With optB88-vdW on rev-vdW-DF2 geometries, we obtain for an ordered monolayer of the carboxylic acid C13H26O2 (R-COOH → RCOO* + H*, R = dodecyl, H* on a surface anion) on bare monoclinic WO3(001) (3.69 molecules per nm², 2 per cell) (remark: not checked against measurements; protons moved, so the layer isn't quite the equation's product) a monolayer formation energy per molecule from the uncoated substrate and the vapor (negative values favorable) of -2.74 eV.
With HSE06 ΔSCF on r²SCAN+rVV10 geometries, we obtain for a C atom (in C2H4; bonded to 2 H and C, and to C of the surface) of reacted C2H4 (turned into C3H7 (with CH3 from the slab, on Si)) on amorphous SiO$_2$ with 4.1 Si-CH$_3$ groups/nm² (at a coverage of 0.69/nm²) (remark: not checked against measurements; one small patch, and a learned potential made the glass; other products may be lower) a C 1s CLS vs. the C site with 2 H and one C as bonded neighbors in gas-phase C$_2$H$_4$ of -1.00 eV.
With r²SCAN on HSE06 geometries, we obtain for H at an interstitial site in monoclinic ZrO$_2$ (charge 0, spin 1/2, about C1 symmetry, nucleus: Zr with 7 O at 2.05 to 2.29 Å, 3.32 Å from the atom with the most spin) (remark: hardly checked against measurements for such a metal; this charge is never the stable one; the orbital term is left out, and may be large; the isotropic part lacks core polarization; in a test radical the isotropic part was over 25% off the all-electron value) a ⁹¹Zr dipolar hyperfine term T (A∥ = a$_{iso}$ + 2T) of -1.51 MHz.
Calculations on ion-pair production in the gas phase (e + MoCl$_2$(CO)$_2$ → MoCl(CO)$_2$⁺ + Cl⁻ + e) with r²SCAN-D4//ωB97X-D3(BJ) (remark: not checked against measurements; a ground state's spin is unsure) yield a thermochemical threshold at 0 K of 8.54 eV.
Calculations on the gas-phase dissociative electron attachment e⁻ + MgCl(NMe2) → Mg(NMe2)⁻ + Cl with B2GP-PLYP-D3(BJ)//ωB97X-D3(BJ) (remark: not checked against measurements) yield a thermochemical threshold at 0 K of 3.68 eV.
Calculations on SiMe3Cl adsorbed on Ge(100)-(2×1), with one H on each dimer atom (associative (non-dissociative) adsorption at 0.78 nm⁻²) with ωB97M-V//r²SCAN+rVV10 (remark: not checked against measurements) yield an electronic adsorption energy ΔE$_{ads}$, exothermic negative of -0.44 eV.
With HSE06 on r²SCAN+rVV10 geometries, we obtain for wurtzite GaN with 25% Ca and 12.5% Ta on the cation sublattice (zero pressure, single Ga$_{30}$Ca$_{12}$Ta$_6$N$_{48}$ SQS realization, uniform (no nucleation or domain walls) switching through the layered hexagonal structure) (remark: not checked against measurements) a ferroelectric switching barrier of 232.9 meV per formula unit.
With PBE0-D3(BJ)/SMD//B3LYP-D4, we obtain for H$_2$SO$_4$-assisted hydrolysis of the Si–N bond in the silicon nitride cluster model Si(NHSiH$_3$)$_2$F-NHSiH$_3$ in aqueous solution (extra explicit H2O: 3, etchant: 1 mol/L, preassociated, mechanism: associative) (remark: this method missed its lab check; the change with temperature is unreliable; ωB97M-V's Si-N barriers are far below those from measured etch rates) a base-10 logarithm of the per-bond Eyring rate in s⁻¹ at 80 °C and a pre-associated etchant concentration of 1 mol L⁻¹ of 3.4 and a base-10 logarithm of the per-bond Eyring rate in s⁻¹ at 160 °C and a pre-associated etchant concentration of 1 mol L⁻¹ of 4.8.